Calculated properties

| compound | symmetry | case | theory | result |
|---|---|---|---|---|
| CdHgMg<sub>2</sub>Se<sub>4</sub> | I-42m | (001)-oriented surface, top layer Cd (out of HgCd), then 2 Se and, on the other side, top layer Hg (out of HgCd), then 2 Se | r²SCAN+rVV10 | mean specific surface energy 0.46 J/m²; mean surface stress (f<sub>xx</sub> + f<sub>yy</sub>)/2 (tension positive) 0.0 N/m |
| Hf2(PO4)2(SO4) | Cc | (110) surface, ending in O over S, O, O, HfO, O, O and P and, on the other side, ending in O over HfO, O and O | r²SCAN | mean specific surface energy 1.36 J/m²; mean surface stress (f<sub>xx</sub> + f<sub>yy</sub>)/2 (tension positive) 0.7 N/m |
| antiperovskite InCo<sub>3</sub>N | - | (100)-oriented surface, top layer CoIn, then Co<sub>2</sub>N and, on the other side, top layer Co<sub>2</sub>N, then CoIn | r²SCAN | mean specific surface energy 1.35 J/m²; mean surface stress (f<sub>xx</sub> + f<sub>yy</sub>)/2 (tension positive) 3.8 N/m |
| hexagonal ErNi₄B(0001) | P6/mmm, #191 | terminated by ErNi₂ over 3 Ni and, on the other side, terminated by 3 Ni over ErB₂ | r²SCAN | mean specific surface energy 2.10 J/m²; mean surface stress (f<sub>xx</sub> + f<sub>yy</sub>)/2 (tension positive) 1.4 N/m |
| Al<sub>2</sub>Ca<sub>4</sub>Si<sub>2</sub>O<sub>11</sub> | C2 | (31-1)-oriented surface, top layer half a layer of O, then 2 O and, on the other side, top layer half a layer of O, then CaO<sub>2</sub> | r²SCAN | mean specific surface energy 1.20 J/m²; mean surface stress (f<sub>xx</sub> + f<sub>yy</sub>)/2 (tension positive) 2.0 N/m |
| ErMn4Al8 | I4/mmm | (110) surface, ending in 2 Mn over 2 Al and, on the other side, ending in 2 Al over 2 Al and ErMn2 | r²SCAN | mean specific surface energy 1.78 J/m²; mean surface stress (f<sub>xx</sub> + f<sub>yy</sub>)/2 (tension positive) 0.8 N/m |
| Rh<sub>3</sub>YC | Pm-3m | (110)-oriented surface, top layer YRhC, then 2 Rh and, on the other side, top layer 2 Rh, then YRhC | r²SCAN | mean specific surface energy 2.24 J/m²; mean surface stress (f<sub>xx</sub> + f<sub>yy</sub>)/2 (tension positive) 2.8 N/m |
| Ti3Te4 | C2/m | (31-3) surface, ending in TiTe2 (out of TiTe4) over Ti and, on the other side, ending in 2 Te (out of TiTe4) over Ti | r²SCAN+rVV10 | mean specific surface energy 0.67 J/m²; mean surface stress (f<sub>xx</sub> + f<sub>yy</sub>)/2 (tension positive) 0.2 N/m |
| Ti<sub>3</sub>CrS<sub>6</sub> | R-3 | (0001)-oriented surface, top layer Cr, then 3 S and, on the other side, top layer 3 S, then Ti | r²SCAN | mean specific surface energy 0.68 J/m²; mean surface stress (f<sub>xx</sub> + f<sub>yy</sub>)/2 (tension positive) -0.5 N/m |
| Mo<sub>3</sub>WV<sub>4</sub> | Pmmm | (011)-oriented surface, top layer VW, then VMo and, on the other side, top layer VMo, then VMo and VMo | r²SCAN | mean specific surface energy 3.30 J/m²; mean surface stress (f<sub>xx</sub> + f<sub>yy</sub>)/2 (tension positive) 2.5 N/m |
| NaZn13-type Cu<sub>13</sub>La | - | (111)-oriented surface, top layer 3 Cu, then Cu and, on the other side, top layer 3 Cu, then La | r²SCAN | mean specific surface energy 1.59 J/m²; mean surface stress (f<sub>xx</sub> + f<sub>yy</sub>)/2 (tension positive) 1.2 N/m |
| BaGe<sub>4</sub>O<sub>9</sub> | P321 | (10-10)-oriented surface, top layer O, then GeO and, on the other side, top layer O, then O and BaGe<sub>2</sub>O | r²SCAN | mean specific surface energy 1.28 J/m²; occupied surface-state energy referenced to the valence band top 1.36 eV; mean surface stress (f<sub>xx</sub> + f<sub>yy</sub>)/2 (tension positive) 0.5 N/m |
| YCuHfS4 | Imma | (110) surface, ending in half a plane of Cu over YHfS4 | r²SCAN | mean specific surface energy 0.53 J/m²; mean surface stress (f<sub>xx</sub> + f<sub>yy</sub>)/2 (tension positive) -0.1 N/m |
| LaYAs<sub>2</sub>O<sub>8</sub> | I-4 | (101)-oriented surface, top layer Y, then O and, on the other side, top layer La, then O | r²SCAN | mean specific surface energy 1.06 J/m²; occupied surface-state energy referenced to the valence band top 0.37 eV; unoccupied surface-state position below the conduction band edge 0.27 eV; mean surface stress (f<sub>xx</sub> + f<sub>yy</sub>)/2 (tension positive) 1.0 N/m |
| Mn5Ir | Cmmm | (001) surface, ending in 3 Mn over Mn2Ir and, on the other side, ending in Mn2Ir over 3 Mn | r²SCAN | mean specific surface energy 2.06 J/m²; mean surface stress (f<sub>xx</sub> + f<sub>yy</sub>)/2 (tension positive) 0.1 N/m |
| Cr<sub>3</sub>B<sub>2</sub> | P4/mbm | (100)-oriented surface, top layer Cr, then B and, on the other side, top layer B, then Cr | r²SCAN | mean specific surface energy 3.35 J/m²; mean surface stress (f<sub>xx</sub> + f<sub>yy</sub>)/2 (tension positive) 2.3 N/m |